Computed values

At the rev-vdW-DF2 level, the band of the Si-O stretch of OH bonded to Mo and Si (mixed with the motion of the slab's own bonds; one mode per cell) at the reacting site before the step O-H* + O-MoCl4* → (O)2MoCl3* + HCl (earlier: MoCl5 binds at O-H and loses Cl as HCl) on a-SiO2 (4.1 OH/nm²) (1.5 nm² cell) (remark: one small patch, and a learned potential made the glass) shows a mean length of the stretching bonds of 1.678 Å.
According to GGA-PBEsol, the band of the antisymmetric Ge-H stretch of GeH3 bonded to Si (2 modes per cell) at the reacting site after the step GeH4(g) → GeH3* + H* (at the two atoms of one dimer (bare Si and bare Si)) on clean Si(001)-(2×1) surface (2.4 nm² cell) (remark: the product may have lower forms) has a mean length of the stretching bonds of 1.536 Å.
At the rev-vdW-DF2 level, the band of the O-C stretch of CH3 bonded to O (3 modes per cell) at the reacting site after the step N-H* + Hf(OMe)4 → N-Hf(OMe)3* + MeOH on β-Si3N4(0001) with surface densities of 6.0 nm⁻² for NH2 and 6.0 nm⁻² for NH (1.5 nm² cell) (remark: the product may have lower forms) shows a mean length of the stretching bonds of 1.401 Å.